Simulation summary

compound & symmetry & method & remark & result & measured \\
\hline
Ge2Te3Br4 & P-3m1 & HSE06 & - & computed least direct gap 1.15 eV & - \\
Sn(TeO3)2 & Pc & r2SCAN & - & computed least direct gap 4.13 eV & - \\
GaBr3 & P63/mmc & HSE06 & - & computed least direct gap 2.58 eV & - \\
PbNa2TeO6 & R-3 & HSE06 & - & computed least direct gap 1.92 eV & - \\
BiCaNaSe3 & Cc & HSE06 & - & computed least direct gap 1.90 eV & - \\
AcKS2 & R-3m & HSE06 & - & computed least direct gap 3.92 eV & - \\
ErPO4 & Cmcm & HSE06 & 4f levels left out & computed least direct gap 8.44 eV & - \\
NbK3Te3Se & Pnma & HSE06 & - & computed least direct gap 2.01 eV & - \\
KNaH2 & I41/amd & HSE06 & - & computed least direct gap 4.77 eV & - \\
Cs4Ti4Ge3O16 & R3m & HSE06 & - & computed least direct gap 4.97 eV & - \\
Ca6SiN2Se & Imm2 & HSE06 & - & computed least direct gap 1.06 eV; density 2.88 g/cm³; energy above competing phases -6 meV/atom & - \\
VTl3O4 & P63 & HSE06 & - & computed least direct gap 3.85 eV & - \\
AlSmCaO4 & I4mm & HSE06 & 4f levels left out & computed least direct gap 5.39 eV & - \\
Cs2ClO4I & I-42m & r2SCAN & - & computed least direct gap 4.60 eV & - \\
ZnNa2GeSe4 & I-4 & HSE06 & - & computed least direct gap 2.64 eV & - \\
Li2PoO3 & C2/m & HSE06 & - & computed least direct gap 2.97 eV & - \\
gamma-V2Pb3O8 & - & HSE06 & - & computed least direct gap 4.36 eV & - \\
VTlO3 & Pbcm & HSE06+D3 & - & computed least direct gap 4.48 eV; density 5.87 g/cm³ & density = 6.09 g/cm³ (290 K) \\
SnInTe & R-3m & HSE06 & - & computed least direct gap 0.33 eV & - \\
RbGeI3 & R3c & HSE06 & - & computed least direct gap 1.30 eV & - \\
Ca2Na2Br3Cl3 & R3 & r2SCAN & - & computed least direct gap 5.52 eV & - \\
CuZn2AlS4 & I-4 & HSE06 & - & computed least direct gap 3.05 eV & - \\
AgNdPo2 & P212121 & HSE06 & 4f levels left out & computed least direct gap 1.11 eV & - \\
CsAuIBr2 & I4/mmm & HSE06 & - & computed least direct gap 0.97 eV & - \\